Calculations on MoCl5 adsorbed on a full inhibitor layer of methanesulfonic acid (bound by MeSO3H + OH* → CH3SO3* + H2O; 3.4 per nm²), less one molecule per cell, on amorphous SiO2 with 4.1 OH per nm² (1.45 nm² cell) with transition-state theory on optB88-vdW//r2SCAN+rVV10 (remark: not checked against measurements; one patch of a glass that a learned potential made; the slab has a lower form; with estimated vibrations) yield an Arrhenius activation energy for molecular desorption (400 °C) of 1.02 eV, a decadic logarithm of the molecular desorption rate constant in s⁻¹ at 250 °C of 8.3, a decadic logarithm of the molecular desorption rate constant in s⁻¹ at 400 °C of 10.6 and a decadic logarithm of the molecular desorption rate constant in s⁻¹ at 550 °C of 11.9. With transition-state theory on rev-vdW-DF2//r2SCAN+rVV10, we obtain for Mo(C6H6)2 adsorbed on amorphous Si₃N₄ film surface with NH₂ and NH site densities of 4.3 and 4.3 nm⁻², respectively (supercell area of 1.16 nm²) (remark: not checked against measurements; a structure isn't fully relaxed; one patch of a glass that a learned potential made; the slab has a lower form) an Arrhenius activation energy for molecular desorption (250 °C) of 0.59 eV, a decadic logarithm of the molecular desorption rate constant in s⁻¹ at 150 °C of 9.6, a decadic logarithm of the molecular desorption rate constant in s⁻¹ at 250 °C of 11.0, a decadic logarithm of the molecular desorption rate constant in s⁻¹ at 350 °C of 11.9 and a decadic logarithm of the molecular desorption rate constant in s⁻¹ at 450 °C of 12.5. With transition-state theory on r2SCAN+rVV10, we obtain for HfCl4 adsorbed on a full inhibitor layer of 1,2-ethanedithiol (bound by ethanedithiol → C2H4* + 2 S* + H2; 2.0 per nm²) on bare W(110) (1.48 nm² cell) (remark: not checked against measurements; the inhibitors move aside, over an unknown barrier; with estimated vibrations) an Arrhenius activation energy for molecular desorption (250 °C) of 1.09 eV, a log10 of the frequency factor for molecular desorption in s⁻¹ at 250 °C of 18.3, a decadic logarithm of the molecular desorption rate constant in s⁻¹ at 150 °C of 5.3, a decadic logarithm of the molecular desorption rate constant in s⁻¹ at 250 °C of 7.8 and a decadic logarithm of the molecular desorption rate constant in s⁻¹ at 350 °C of 9.5. With transition-state theory on r2SCAN+rVV10, we obtain for MoCl5 adsorbed on a full inhibitor layer of trimethoxy(propyl)silane (bound by Si(nPr)(OMe)3 → SiC6H15O3* + ½ H2; 1.9 per nm²), less one molecule per cell, on bare (0001) face of ruthenium (supercell area of 1.57 nm²) (remark: not checked against measurements; with estimated vibrations) an Arrhenius activation energy for molecular desorption (400 °C) of 6.16 eV, a log10 of the frequency factor for molecular desorption in s⁻¹ at 400 °C of 18.6, a decadic logarithm of the molecular desorption rate constant in s⁻¹ at 250 °C of -40.8, a decadic logarithm of the molecular desorption rate constant in s⁻¹ at 400 °C of -27.5 and a decadic logarithm of the molecular desorption rate constant in s⁻¹ at 550 °C of -19.1. Calculations on HfCl4 adsorbed on a-Al₂O₃ (7.2 OH/nm²) (supercell area of 1.11 nm²) with transition-state theory on ωB97M-V//r2SCAN+rVV10 (remark: not checked against measurements; includes a surface proton's move; one patch of a glass that a learned potential made; the slab has a lower form) yield an Arrhenius activation energy for molecular desorption (250 °C) of 2.69 eV, a decadic logarithm of the molecular desorption rate constant in s⁻¹ at 150 °C of -13.8, a decadic logarithm of the molecular desorption rate constant in s⁻¹ at 250 °C of -7.7, a decadic logarithm of the molecular desorption rate constant in s⁻¹ at 350 °C of -3.5 and a decadic logarithm of the molecular desorption rate constant in s⁻¹ at 450 °C of -0.5.